YNi₄Sb₂ (space group P4₂/mnm, no. 136)
functional: r2SCAN meta-GGA
bulk resistivity times mean free path along the axis where the product is largest: 24.0 ×10⁻¹⁶ Ω m²

CuNbS₃ (space group Cmcm, no. 63)
functional: r2SCAN meta-GGA
bulk resistivity times mean free path along the axis where the product is largest: 187 ×10⁻¹⁶ Ω m²

Sc₈CoAg₂ (space group Cm, no. 8)
functional: r2SCAN meta-GGA
bulk resistivity times mean free path along the axis where the product is largest: 53.6 ×10⁻¹⁶ Ω m²
current spin polarization: -4 %

La₂Au₃InAl₄ (space group P4̄m2, no. 115)
functional: r2SCAN meta-GGA
bulk resistivity times mean free path along the axis where the product is largest: 34.7 ×10⁻¹⁶ Ω m²

Ag₂Au₄Al (space group Cmmm, no. 65)
functional: r2SCAN meta-GGA
bulk resistivity times mean free path along the axis where the product is largest: 18.0 ×10⁻¹⁶ Ω m²

BaGa₂H₂ (space group P3̄m1, no. 164)
functional: r2SCAN meta-GGA
bulk resistivity times mean free path along the axis where the product is largest: 218 ×10⁻¹⁶ Ω m²

Ta₃Nb₂Pt (space group P4/mmm, no. 123)
functional: r2SCAN meta-GGA
bulk resistivity times mean free path along the axis where the product is largest: 15.2 ×10⁻¹⁶ Ω m²

Sc8As3PSe3 (space group R-3m)
functional: r2SCAN meta-GGA
bulk resistivity times mean free path along the axis where the product is largest: 25.8 ×10⁻¹⁶ Ω m²

Y₅RuRh₄ (space group P4/mmm, no. 123)
functional: r2SCAN meta-GGA
bulk resistivity times mean free path along the axis where the product is largest: 18.7 ×10⁻¹⁶ Ω m²

Ca₂MgAu₇ (space group P4̄m2, no. 115)
functional: r2SCAN meta-GGA
bulk resistivity times mean free path along the axis where the product is largest: 19.4 ×10⁻¹⁶ Ω m²

La₃Pd₈Cu (space group R3m, no. 160)
functional: r2SCAN meta-GGA
bulk resistivity times mean free path along the axis where the product is largest: 51.6 ×10⁻¹⁶ Ω m²

NiRh₃B₂ (space group C2/m, no. 12)
functional: r2SCAN meta-GGA
bulk resistivity times mean free path along the axis where the product is largest: 12.2 ×10⁻¹⁶ Ω m²

La₂Pd₆As (space group R3̄m, no. 166)
functional: r2SCAN meta-GGA
bulk resistivity times mean free path along the axis where the product is largest: 19.5 ×10⁻¹⁶ Ω m²

Sc4Pd2CuIn (space group R-3m)
functional: r2SCAN meta-GGA
bulk resistivity times mean free path along the axis where the product is largest: 14.0 ×10⁻¹⁶ Ω m²

Rh₂Pt₉Au (space group P4/mmm, no. 123)
functional: r2SCAN meta-GGA
bulk resistivity times mean free path along the axis where the product is largest: 7.96 ×10⁻¹⁶ Ω m²
current spin polarization: 17 %

Ce₂Ni₅Zn₂ (space group R3̄m, no. 166)
functional: r2SCAN meta-GGA
bulk resistivity times mean free path along the axis where the product is largest: 26.6 ×10⁻¹⁶ Ω m²
current spin polarization: -41 %

Ba₃Tl₄Sb₄ (space group Immm, no. 71)
functional: r²SCAN+rVV10
bulk resistivity times mean free path along the axis where the product is largest: 74.8 ×10⁻¹⁶ Ω m²

MgMnAs (space group P4/nmm, no. 129)
functional: r2SCAN meta-GGA
bulk resistivity times mean free path along the axis where the product is largest: 44.1 ×10⁻¹⁶ Ω m²

HoNiC₂ (space group Amm2, no. 38)
functional: r2SCAN meta-GGA
bulk resistivity times mean free path along the axis where the product is largest: 60.9 ×10⁻¹⁶ Ω m²

Dy2Rh3Si5 (space group C2/c)
functional: r2SCAN meta-GGA
bulk resistivity times mean free path along the axis where the product is largest: 44.1 ×10⁻¹⁶ Ω m²

Ti₃NiPd₃As₄ (space group Pm, no. 6)
functional: r2SCAN meta-GGA
bulk resistivity times mean free path along the axis where the product is largest: 141 ×10⁻¹⁶ Ω m²

CaRhO3 (space group Cmcm)
functional: r2SCAN meta-GGA
bulk resistivity times mean free path along the axis where the product is largest: 279 ×10⁻¹⁶ Ω m²
current spin polarization: -100 %

YPt₂Al₂ (space group I4/mmm, no. 139)
functional: r2SCAN meta-GGA
bulk resistivity times mean free path along the axis where the product is largest: 16.3 ×10⁻¹⁶ Ω m²

Sc₂PdGa₃ (space group Fmmm, no. 69)
functional: r2SCAN meta-GGA
bulk resistivity times mean free path along the axis where the product is largest: 23.8 ×10⁻¹⁶ Ω m²